First-principles data

Within transition-state theory on optB88-vdW//r²SCAN+rVV10, the reaction Ru(EtCp)2 → C14H17Ru* + H* (by C-H scission; Ru(EtCp)2 = bis(ethylcyclopentadienyl)ruthenium) at a full inhibitor layer of pyrrole (bound by pyrrole → C4H4N* + ½ H2; 4.0 per nm²), less one molecule per cell, on clean Cu(111) (cell footprint 1.48 nm², gas pressure set to 10 Pa) (remark: not checked against measurements; with estimated vibrations) is found to have a kB T² d ln k/dT for the reaction from the adsorbed state at 250 °C of 1.67 eV, a log10 of the surface reaction rate constant relative to the adsorbed state, k in s⁻¹, T = 250 °C of -2.3, a log10(k_−1/s⁻¹) for the reverse step at 250 °C of 10.1 and a log10 of the reaction probability per impingement at T = 250 °C of -9.6. The reaction [C5H13O2Si]* + Hf(NEtMe)4 → NEtMe* + [C5H13O2Si]Hf(NEtMe)3* (Hf(NEtMe)4 = tetrakis(ethylmethylamido)hafnium) at a full inhibitor layer of trimethoxy(propyl)silane (bound by Si(nPr)(OMe)3 + H* → SiC5H13O2* + CH4O; 2.5 per nm²) on amorphous HfO2 with 6.7 OH per nm² (1.19 nm² cell, gas at 10 Pa) was studied in transition-state theory on ωB97M-V//r²SCAN+rVV10 (remark: not checked against measurements; from a constrained structure, not a true saddle; one patch of a glass that a learned potential made; with estimated vibrations), where its kB T² d ln k/dT for the reaction from the adsorbed state at 250 °C equals 2.24 eV, its log10 of the surface reaction rate constant relative to the adsorbed state, k in s⁻¹, T = 250 °C equals -12.2 and its log10 of the reaction probability per impingement at T = 250 °C equals -25.6. The reaction O-H* + HfCpCl3 → O-Hf(C5H5)Cl2* + HCl (HfCpCl3 = trichloro(cyclopentadienyl)hafnium) on methylated a-SiO₂ representing SiOCH, with surface densities of 2.8 nm⁻² for Si-CH₃ and 1.4 nm⁻² for OH (cell footprint 1.45 nm², gas pressure set to 10 Pa) was studied in transition-state theory on ωB97M-V//r²SCAN+rVV10 (remark: r2SCAN+rVV10 missed its lab check on sticking probabilities; one patch of a glass that a learned potential made; the slab may have a lower form), where its kB T² d ln k/dT for the reaction from the adsorbed state at 250 °C equals 0.48 eV, its log10 of the surface reaction rate constant relative to the adsorbed state, k in s⁻¹, T = 250 °C equals 8.2, its log10(k_−1/s⁻¹) for the reverse step at 250 °C equals 8.2 and its log10 of the reaction probability per impingement at T = 250 °C equals -3.0. Within transition-state theory on rev-vdW-DF2//r²SCAN+rVV10, the reaction O-H* + HfCl4 → O-HfCl3* + HCl on model native oxide of W: a-WO₃, 4.1 OH nm⁻² (cell footprint 1.46 nm², gas pressure set to 10 Pa) (remark: this method missed its lab check on sticking probabilities; one patch of a glass that a learned potential made) is found to have a kB T² d ln k/dT for the reaction from the adsorbed state at 250 °C of 0.31 eV, a log10 of the surface reaction rate constant relative to the adsorbed state, k in s⁻¹, T = 250 °C of 9.6, a log10(k_−1/s⁻¹) for the reverse step at 250 °C of 11.0 and a log10 of the reaction probability per impingement at T = 250 °C of 0.0. The reaction Ru(chd)(CO)3 → Ru(chd)(CO)2* + CO (Ru(chd)(CO)3 = tricarbonyl(1,3-cyclohexadiene)ruthenium) at a full inhibitor layer of butanal (bound by butanal → C4H8O*; 0.9 per nm²) on a-Si₃N₄ slab terminated by NH₂ (4.3 nm⁻²) and NH (4.3 nm⁻²) (cell footprint 1.16 nm², gas pressure set to 10 Pa) was studied in transition-state theory on r²SCAN+rVV10 (remark: not checked against measurements; an unconfirmed saddle; its edge-sharing tetrahedra may be unusually reactive; one patch of a glass that a learned potential made; the slab has a lower form; with estimated vibrations), where its kB T² d ln k/dT for the reaction from the adsorbed state at 250 °C equals 1.58 eV, its log10(A / s⁻¹) for the reaction from the adsorbed state at 250 °C equals 13.1, its log10 of the surface reaction rate constant relative to the adsorbed state, k in s⁻¹, T = 250 °C equals -2.1, its log10(k_−1/s⁻¹) for the reverse step at 250 °C equals 5.8 and its log10 of the reaction probability per impingement at T = 250 °C equals -13.4. Within transition-state theory on HSE06-D3(BJ)//r²SCAN+rVV10, the reaction Mo(C6H6)* + H2 → Mo(H2)* + C6H6 (with the co-reactant's H-H bond parted) on amorphous Al2O3 with 7.2 OH per nm², carrying the product of Mo(C6H6)2 → Mo(C6H6)* + C6H6 (1.11 nm² cell, gas at 10 Pa) (remark: not checked against measurements; a higher saddle may lie on the way; a lower path may exist; a spin crossing wasn't calculated; an upper limit; one patch of a glass that a learned potential made; the precursor's own reaction is doubtful; the products lie above the transition state; the slab has a lower form) is found to have a kB T² d ln k/dT for the reaction from the adsorbed state at 250 °C of 0.76 eV, a log10 of the surface reaction rate constant relative to the adsorbed state, k in s⁻¹, T = 250 °C of 6.1 and a log10 of the reaction probability per impingement at T = 250 °C of -6.9. Within transition-state theory on r²SCAN+rVV10, the reaction hexyne → C6H9* + H* (by C-H scission; hexyne = 3-hexyne) on clean W(110) (cell footprint 1.13 nm², gas pressure set to 10 Pa) (remark: this method missed its lab check on sticking probabilities) is found to have a kB T² d ln k/dT for the reaction from the adsorbed state at 250 °C of 0.41 eV, a log10(A / s⁻¹) for the reaction from the adsorbed state at 250 °C of 13.4, a log10 of the surface reaction rate constant relative to the adsorbed state, k in s⁻¹, T = 250 °C of 9.4, a log10(k_−1/s⁻¹) for the reverse step at 250 °C of 7.1 and a log10 of the reaction probability per impingement at T = 250 °C of 0.0. Within transition-state theory on r²SCAN+rVV10, the reaction C4H11OSi* + H2 → SiMe3(OMe) + H* at a full inhibitor layer of methoxytrimethylsilane (bound by SiMe3(OMe) → SiC4H11O* + ½ H2; 2.6 per nm²) on clean Mo(110) (cell footprint 1.54 nm², gas pressure set to 10 Pa) (remark: this method missed its lab check on layers' densities and losses; a barrierless path may exist; a higher saddle may lie on the way; a lower path may exist; the adsorbed molecule has a nearly broken bond; the saddle covers only part of the step) is found to have a kB T² d ln k/dT for the reaction from the adsorbed state at 250 °C of 0.52 eV, a log10(A / s⁻¹) for the reaction from the adsorbed state at 250 °C of 11.7 and a log10 of the surface reaction rate constant relative to the adsorbed state, k in s⁻¹, T = 250 °C of 6.7.